DFT results

According to DFT-r2SCAN, ZrAl3 in I4/mmm (D023 structure, in tension along [001], other stresses relaxed) has a length of the most stretched Al–Al bond at 12.5% tensile strain of 3.201 Å.